First-principles data

Calculations on the gas-phase reaction V(NMe2)4 → V(NMe2)3 + NMe2 with a collision-limit estimate on r2SCAN-D4//PBE0-D3(BJ) (remark: not checked against measurements) yield an upper-limit estimate of log10(k_∞ / s⁻¹) at T = 200 °C of -11.6, an upper-limit estimate of log10(k_∞ / s⁻¹) at T = 300 °C of -6.0 and an upper-limit estimate of log10(k_∞ / s⁻¹) at T = 400 °C of -2.0.
With a collision-limit estimate on CCSD(T)//PBE0-D3(BJ), we obtain for the gas-phase reaction V(NtBu)H3 → V(NtBu)H2 + H (remark: not checked against measurements) an upper-limit estimate of log10(k_∞ / s⁻¹) at T = 200 °C of -9.1, an upper-limit estimate of log10(k_∞ / s⁻¹) at T = 300 °C of -4.5 and an upper-limit estimate of log10(k_∞ / s⁻¹) at T = 400 °C of -1.2.
Calculations on the gas-phase reaction Ga(iPrCp) → Ga + iPrCp with a collision-limit estimate on ωB97M(2)//PBE0-D3(BJ) (remark: not checked against measurements) yield an upper-limit estimate of log10(k_∞ / s⁻¹) at T = 200 °C of -22.2, an upper-limit estimate of log10(k_∞ / s⁻¹) at T = 300 °C of -15.4 and an upper-limit estimate of log10(k_∞ / s⁻¹) at T = 400 °C of -10.5.
Calculations on the gas-phase reaction MnBr → Mn + Br with a collision-limit estimate on PBE0-D3(BJ) (remark: not checked against measurements) yield an upper-limit estimate of log10(k_∞ / s⁻¹) at T = 200 °C of -20.2, an upper-limit estimate of log10(k_∞ / s⁻¹) at T = 300 °C of -14.2 and an upper-limit estimate of log10(k_∞ / s⁻¹) at T = 400 °C of -10.0.
Calculations on the gas-phase reaction IrCp(C4H6) → IrCp + butadiene (C4H6: butadiene) with a collision-limit estimate on CCSD(T)//PBE0-D3(BJ) (remark: not checked against measurements) yield an upper-limit estimate of log10(k_∞ / s⁻¹) at T = 200 °C of -30.4, an upper-limit estimate of log10(k_∞ / s⁻¹) at T = 300 °C of -21.5 and an upper-limit estimate of log10(k_∞ / s⁻¹) at T = 400 °C of -15.2.
Calculations on the gas-phase reaction GeCl3(OAc) → GeCl3 + OAc with a collision-limit estimate on ωB97M(2)//PBE0-D3(BJ) (remark: not checked against measurements) yield an upper-limit estimate of log10(k_∞ / s⁻¹) at T = 200 °C of -21.8, an upper-limit estimate of log10(k_∞ / s⁻¹) at T = 300 °C of -14.6 and an upper-limit estimate of log10(k_∞ / s⁻¹) at T = 400 °C of -9.5.
Calculations on the gas-phase reaction LaCp3(C2H4) → LaCp3 + C2H4 with a collision-limit estimate on CCSD(T)//PBE0-D3(BJ) (remark: not checked against measurements) yield an upper-limit estimate of log10(k_∞ / s⁻¹) at T = 200 °C of 12.8.
With a collision-limit estimate on PBE0-D3(BJ), we obtain for the gas-phase reaction [Au(Me-amd)]2 → 2 Au(Me-amd) (Me-amd: N,N'-dimethylacetamidinato) (remark: not checked against measurements) an upper-limit estimate of log10(k_∞ / s⁻¹) at T = 200 °C of -30.5, an upper-limit estimate of log10(k_∞ / s⁻¹) at T = 300 °C of -21.5 and an upper-limit estimate of log10(k_∞ / s⁻¹) at T = 400 °C of -15.1.
Calculations on the gas-phase reaction [MoF4]2 → 2 MoF4 with a collision-limit estimate on ωB97M(2)//PBE0-D3(BJ) (remark: not checked against measurements; a ground state's spin is unsure) yield an upper-limit estimate of log10(k_∞ / s⁻¹) at T = 200 °C of 7.1, an upper-limit estimate of log10(k_∞ / s⁻¹) at T = 300 °C of 9.0 and an upper-limit estimate of log10(k_∞ / s⁻¹) at T = 400 °C of 10.3.
Calculations on the gas-phase reaction Si(OMe)3(OEt) → Si(OMe)2(OEt) + OMe with a collision-limit estimate on r2SCAN-D4//PBE0-D3(BJ) (remark: not checked against measurements) yield an upper-limit estimate of log10(k_∞ / s⁻¹) at T = 200 °C of -33.5, an upper-limit estimate of log10(k_∞ / s⁻¹) at T = 300 °C of -24.2 and an upper-limit estimate of log10(k_∞ / s⁻¹) at T = 400 °C of -17.7.
With a collision-limit estimate on ωB97M(2)//PBE0-D3(BJ), we obtain for the gas-phase reaction WO2Br2 → WO2Br + Br (remark: not checked against measurements) an upper-limit estimate of log10(k_∞ / s⁻¹) at T = 200 °C of -25.3, an upper-limit estimate of log10(k_∞ / s⁻¹) at T = 300 °C of -17.9 and an upper-limit estimate of log10(k_∞ / s⁻¹) at T = 400 °C of -12.7.
Calculations on the gas-phase reaction LaCp2I → LaCp2 + I with a collision-limit estimate on ωB97M(2)//PBE0-D3(BJ) (remark: not checked against measurements) yield an upper-limit estimate of log10(k_∞ / s⁻¹) at T = 200 °C of -28.4, an upper-limit estimate of log10(k_∞ / s⁻¹) at T = 300 °C of -20.7 and an upper-limit estimate of log10(k_∞ / s⁻¹) at T = 400 °C of -15.3.
With a collision-limit estimate on PBE0-D3(BJ), we obtain for the gas-phase reaction AlMe2Cl(SMe2) → AlMe2Cl + Me2S (remark: not checked against measurements) an upper-limit estimate of log10(k_∞ / s⁻¹) at T = 200 °C of 8.3, an upper-limit estimate of log10(k_∞ / s⁻¹) at T = 300 °C of 10.0 and an upper-limit estimate of log10(k_∞ / s⁻¹) at T = 400 °C of 11.2.
Calculations on the gas-phase reaction In(hfac) → In + hfac (hfac: hexafluoroacetylacetonato) with a collision-limit estimate on CCSD(T)//PBE0-D3(BJ) (remark: not checked against measurements; spin-orbit coupling is treated only roughly) yield an upper-limit estimate of log10(k_∞ / s⁻¹) at T = 200 °C of -27.9, an upper-limit estimate of log10(k_∞ / s⁻¹) at T = 300 °C of -20.0 and an upper-limit estimate of log10(k_∞ / s⁻¹) at T = 400 °C of -14.5.
With a collision-limit estimate on CCSD(T)//PBE0-D3(BJ), we obtain for the gas-phase reaction SiMe3(CH2SiMe3) → SiMe3 + CH2SiMe3 (remark: not checked against measurements) an upper-limit estimate of log10(k_∞ / s⁻¹) at T = 200 °C of -21.6, an upper-limit estimate of log10(k_∞ / s⁻¹) at T = 300 °C of -14.2 and an upper-limit estimate of log10(k_∞ / s⁻¹) at T = 400 °C of -9.1.
With a collision-limit estimate on CCSD(T)//PBE0-D3(BJ), we obtain for the gas-phase reaction [Cu(OAc)]2 → 2 Cu(OAc) (remark: not checked against measurements) an upper-limit estimate of log10(k_∞ / s⁻¹) at T = 200 °C of -22.1, an upper-limit estimate of log10(k_∞ / s⁻¹) at T = 300 °C of -14.8 and an upper-limit estimate of log10(k_∞ / s⁻¹) at T = 400 °C of -9.6.